| formula | symmetry | system | theory | remark | result | experimental value |
|---|---|---|---|---|---|---|
| Ti2PtAl | P3m1 | - | DFT (PBEsol) | - | elastic stiffness coefficient c13 96.98 GPa; elastic stiffness coefficient c33 304.7 GPa; elastic stiffness coefficient c44 71.32 GPa; Drude plasma energy ħω_p averaged over directions 3.583 eV; ħω_p,ab 4.191 eV; ħω_p,c 1.843 eV | - |
| Al-Ti compound AlTi | P6₃/mmc | - | DFT (PBEsol) | - | elastic stiffness coefficient c13 76.13 GPa; elastic stiffness coefficient c33 231.7 GPa; elastic stiffness coefficient c44 79.76 GPa; Drude plasma energy ħω_p averaged over directions 4.903 eV; ħω_p,ab 5.403 eV; ħω_p,c 3.704 eV | - |
| hcp Cd | P63/mmc | - | DFT (r2SCAN) | doubtful: it relaxed to a cell whose proportions differ from the given one's by over 8% | elastic stiffness coefficient c13 36.87 GPa; elastic stiffness coefficient c33 41.56 GPa; elastic stiffness coefficient c44 13.36 GPa; Drude plasma energy ħω_p averaged over directions 7.910 eV; ħω_p,ab 7.742 eV; ħω_p,c 8.237 eV | C13 = 41 GPa (hexagonal, single crystal, 298 K, adiabatic), C33 = 51.4 GPa (hcp, single crystal), C44 = 19 GPa (hcp (Mg type), single crystal) |
| Al4P3As | P-4m2 | - | DFT (PBEsol) | - | elastic stiffness coefficient c13 63.18 GPa; elastic stiffness coefficient c33 121.8 GPa; elastic stiffness coefficient c44 57.37 GPa; isotropic Poisson ratio (VRH) 0.274; estimated Vickers hardness (empirical correlation) 6.674 GPa; longitudinal wave velocity of the polycrystalline aggregate 7.229 km/s | - |
| NbSiC₂ | P3m1 | - | DFT (PBEsol) | - | elastic stiffness coefficient c13 118.4 GPa; elastic stiffness coefficient c33 370.3 GPa; elastic stiffness coefficient c44 57.69 GPa; Drude plasma energy ħω_p averaged over directions 4.078 eV; ħω_p,ab 3.809 eV; ħω_p,c 4.568 eV | - |
| AlB2-type TaB2 | P6/mmm | at 6 GPa | DFT (PBEsol) | - | elastic stiffness coefficient c13 230.7 GPa; elastic stiffness coefficient c33 520.0 GPa; elastic stiffness coefficient c44 244.5 GPa; isotropic Poisson ratio (VRH) 0.228; longitudinal wave velocity of the polycrystalline aggregate 7.172 km/s; speed of sound (shear waves, polycrystal) 4.259 km/s | - |
| Ni-Rh-Al compound NiRhAl₂ | P4/mmm | - | DFT (LDA) | - | elastic stiffness coefficient c13 175.0 GPa; elastic stiffness coefficient c33 272.3 GPa; elastic stiffness coefficient c44 134.8 GPa; isotropic Poisson ratio (VRH) 0.301; longitudinal wave velocity of the polycrystalline aggregate 6.761 km/s; speed of sound (shear waves, polycrystal) 3.609 km/s | - |
| Ru-Rh compound RuRh | P-3m1 | - | DFT (PBEsol) | - | elastic stiffness coefficient c13 186.6 GPa; elastic stiffness coefficient c33 599.3 GPa; elastic stiffness coefficient c44 111.9 GPa; isotropic Poisson ratio (VRH) 0.292; longitudinal wave velocity of the polycrystalline aggregate 6.447 km/s; speed of sound (shear waves, polycrystal) 3.496 km/s | - |
| alpha-MoB2 | P6/mmm | at 20 GPa | DFT (PBEsol) | - | elastic stiffness coefficient c13 321.5 GPa; elastic stiffness coefficient c33 492.1 GPa; elastic stiffness coefficient c44 211.7 GPa; isotropic Poisson ratio (VRH) 0.286; longitudinal wave velocity of the polycrystalline aggregate 9.136 km/s; speed of sound (shear waves, polycrystal) 5.002 km/s | - |
| GaB₂N₂P | I-4m2 | - | DFT (LDA) | - | elastic stiffness coefficient c13 143.9 GPa; elastic stiffness coefficient c33 434.5 GPa; elastic stiffness coefficient c44 207.0 GPa; isotropic Poisson ratio (VRH) 0.196; estimated Vickers hardness (empirical correlation) 25.92 GPa; longitudinal wave velocity of the polycrystalline aggregate 10.11 km/s | - |
| Ti-Mo compound TiMo₂ | P-3m1 | - | DFT (PBEsol) | - | elastic stiffness coefficient c13 179.5 GPa; elastic stiffness coefficient c33 274.1 GPa; elastic stiffness coefficient c44 85.40 GPa; Drude plasma energy ħω_p averaged over directions 6.145 eV; ħω_p,ab 6.050 eV; ħω_p,c 6.333 eV | - |
| BaS₃ (barium sulfide) | P-42₁m | - | DFT (PBEsol) | - | elastic stiffness coefficient c13 24.59 GPa; elastic stiffness coefficient c33 66.14 GPa; elastic stiffness coefficient c44 29.81 GPa; isotropic Poisson ratio (VRH) 0.239; longitudinal wave velocity of the polycrystalline aggregate 4.297 km/s; speed of sound (shear waves, polycrystal) 2.516 km/s | - |